At the r²SCAN-L level, Hg3BeSeTe3 [No. 25] shows a volume per atom of 30.9 Å^3/atom.

According to TM, the Ti-Pt-Cu-Al compound Ti2PtCuAl4 [No. 38] has a density of electronic states g(E) within roughly 0.2 eV on either side of the Fermi level of 0.737 states/eV per atom.

At the PBEsol level, CuNbVO6 [P1] (remark: doubtful) shows a conduction-band effective mass of 3.98 mₑ.

According to PBEsol, CsTaOBr4 [No. 5] has a B0 of 11 GPa.

At the r2SCAN level, the Zr-Cu-Zn compound Zr2CuZn [No. 123] shows a volume per atom of 17.8 Å^3/atom.

At the LDA level, Sn6SiO8 [No. 216] shows a calculated minimum direct band gap of 1.435 eV.

According to HSE06, the Mo-Pt compound MoPt [No. 123] has a density of electronic states g(E) within roughly 0.2 eV on either side of the Fermi level of 0.680 states/eV per atom and a mean magnitude of the group velocity on the Fermi surface of 5.130 10⁵ m/s.

At the r²SCAN+SOC level, the Ca-Pd-Zn compound Ca2Pd3Zn [No. 166] shows a volume per atom of 18.6 Å^3/atom.